Compound  Symmetry  Case  Theory  Remark  ¹⁷O HFC principal value A_ii (lowest in magnitude) [MHz]  Oxygen-17 hyperfine interaction tensor eigenvalue with the middle absolute value [MHz]  Largest-magnitude principal value of the ¹⁷O hyperfine tensor [MHz]  Core correction A_1c to the ¹⁷O Fermi-contact hyperfine coupling [MHz]
low quartz (SiO2)  -  B–Ga defect pair (B_Si–Ga_Si), charge -1, spin 1/2, about C1 symmetry, nucleus: O with 1 B at 1.44 Å and 1 Si at 1.60 Å, 2.31 Å from the atom with the most spin  HSE  -  7.93  8.42  -27.3  9.65
corundum (Al2O3)  -  Zr at the Al position (Zr_Al), charge 0, spin 1/2, about C1 symmetry, nucleus: O with 3 Al at 1.80 to 1.95 Å and 1 Zr at 2.07 Å, 2.07 Å from the atom with the most spin  HSE  -  5.25  5.49  -13.6  3.29
monoclinic HfO2  P2_1/c  C interstitial (C_i), charge -1, spin 1/2, about C1 symmetry, nucleus: O with 4 Hf at 2.15 to 2.27 Å, 2.68 Å from the atom with the most spin  HSE  this charge is never the stable one  -20.4  -20.4  -41.1  5.26